Calculations on Sc₃FePd₂ (space group P4/mmm) with r²SCAN (remark: metallic, and in good metals electrons carry most of the heat) yield a bulk modulus divided by modulus of rigidity of 2.97, a transverse elastic wave velocity v_t of 2.27 km/s, a mean acoustic wave velocity of 2.55 km/s, a Debye temp. of 294 K and a theoretical minimum κ_L of 0.77 W/mK.

Calculations on V₈Rh (space group I4/mmm) with r²SCAN (remark: metallic, and in good metals electrons carry most of the heat) yield a bulk modulus divided by modulus of rigidity of 3.94, a longitudinal wave velocity of 6.20 km/s, a transverse elastic wave velocity v_t of 2.70 km/s, a mean acoustic wave velocity of 3.05 km/s, a Debye temp. of 384 K and a theoretical minimum κ_L of 1.2 W/mK.

Calculations on Ca₂CoIr₃ (space group R3̄m) with r²SCAN yield a bulk modulus divided by modulus of rigidity of 2.89.

With r²SCAN, we obtain for PbZr3O8 (space group I-42m) a bulk modulus divided by modulus of rigidity of 4.26.

Calculations on CrIrAl₂ (space group Fm3̄m) with r²SCAN yield a bulk modulus divided by modulus of rigidity of 2.52.

Calculations on La₂Au₃Ga₄Al (space group P4̄m2) with r²SCAN yield a bulk modulus divided by modulus of rigidity of 3.07.

Calculations on La₅Mg₂Ru₃ (space group I2₁3) with r²SCAN yield a bulk modulus divided by modulus of rigidity of 5.63.

Calculations on CaIn(PO₄)₂ (space group C2/m) with r²SCAN yield a bulk modulus divided by modulus of rigidity of 1.95.

Calculations on C15 Laves phase GdRu₂ with r²SCAN yield a bulk modulus divided by modulus of rigidity of 9.23, a transverse elastic wave velocity v_t of 1.24 km/s, a mean acoustic wave velocity of 1.41 km/s and a Debye temp. of 160 K.

Calculations on Sr₂PdAu₃Ge₄ (space group P4̄m2) with r²SCAN (remark: metallic, and in good metals electrons carry most of the heat) yield a bulk modulus divided by modulus of rigidity of 4.19, a longitudinal wave velocity of 3.47 km/s, a transverse elastic wave velocity v_t of 1.47 km/s, a mean acoustic wave velocity of 1.67 km/s, a Debye temp. of 180 K and a theoretical minimum κ_L of 0.47 W/mK.

Calculations on VFeSb (space group P3̄m1) with r²SCAN (remark: metallic, and in good metals electrons carry most of the heat) yield a bulk modulus divided by modulus of rigidity of 2.12, a longitudinal wave velocity of 4.57 km/s, a transverse elastic wave velocity v_t of 2.46 km/s, a mean acoustic wave velocity of 2.75 km/s, a Debye temp. of 323 K and a theoretical minimum κ_L of 0.83 W/mK.

Calculations on LaCu₂Ga₂ (space group I4/mmm) with r²SCAN yield a bulk modulus divided by modulus of rigidity of 2.96.

Calculations on La₂Pt₃InGe₄ (space group P4̄m2) with r²SCAN yield a bulk modulus divided by modulus of rigidity of 3.76 and a transverse elastic wave velocity v_t of 1.73 km/s.

Calculations on Hf9Mo4S (space group P63/mmc) with r²SCAN yield a bulk modulus divided by modulus of rigidity of 3.71.

With r²SCAN, we obtain for Ce₂H₄Se (space group R3̄m) a bulk modulus divided by modulus of rigidity of 1.50, a longitudinal wave velocity of 4.81 km/s, a transverse elastic wave velocity v_t of 2.86 km/s, a mean acoustic wave velocity of 3.17 km/s, a Debye temp. of 385 K and a theoretical minimum κ_L of 0.98 W/mK.

Calculations on Sc₂Ni₆B (space group Fm3̄m) with r²SCAN (remark: metallic, and in good metals electrons carry most of the heat) yield a bulk modulus divided by modulus of rigidity of 5.71, a transverse elastic wave velocity v_t of 2.09 km/s, a mean acoustic wave velocity of 2.37 km/s, a Debye temp. of 310 K and a theoretical minimum κ_L of 1.0 W/mK.